tetragonal CaNi4Si2 (space group I4/mcm, #140), (101) facet, thickness t = 12.7 Å | PBEsol | density of states within about 0.2 eV of the Fermi level: 0.583 states/eV per atom
tungstenite (S2W) (space group P6_3/mmc, #194), Rh_W center, site fraction 1/8 | MACE-MPA-0+D3(BJ) (machine-learned potential) | substitution energy: 2.2 eV
cubic Ga6La2Ni (space group Fm-3m, #225), (111) facet, thickness t = 15.3 Å | r²SCAN | density of states within about 0.2 eV of the Fermi level: 0.367 states/eV per atom
monoclinic AlLa2Si (space group P2_1/m, #11), (100) facet, thickness t = 17.5 Å | r²SCAN | calculated band gap: 0.0 eV
anti-CdI2-type CTa2, Cl_C center, 25% Cl-doped | r²SCAN | density of states within about 0.4 eV of the Fermi level: 0.454 states/eV per atom
WMo3Ru12 (space group P-6m2), neutral W-on-Ru antisite (next to 2 Mo, 8 Ru and 2 W), 48-atom cell | r2SCAN-L | density of states within about 0.4 eV of the Fermi level: 0.978 states/eV per atom
rhombohedral Ba2NiZn (space group R3m, #160) | r2SCAN+rVV10 | formation energy: -0.1 eV per atom
SrSnS2 (space group P21/m), (100) surface, 12.6 Å film | r²SCAN | surface energy: 0.4 J/m²
monoclinic In4N5Sc (space group Cm, #8), Al_In center (site 4 of 4), site fraction 1/12 | LDA (remark: doubtful: it includes the strain energy of another functional's geometry) | substitution energy: -2.8 eV
rhombohedral Cr3HfN7Ti3 (space group R3m, #160), Pb_Ti center (site 1 of 3), 16.7% Pb-doped | PBEsol | mean distance from the doped site to its 6 nearest neighbours: 2.880 Å | change in volume per atom: 9.325 %
orthorhombic Pb6SSe3Te2 (space group Pmm2, #25), Sn_Pb center (site 2 of 6), site fraction 1/12 | HSE06 | calculated widest gap near the Fermi level: 0.691 eV | calculated gap between filled and empty levels: 0.691 eV
SrCaAg (space group C2/m), (001) surface, 21.7 Å film | HSE06 (remark: doubtful: it includes the strain energy of another functional's geometry) | surface energy: 0.5 J/m²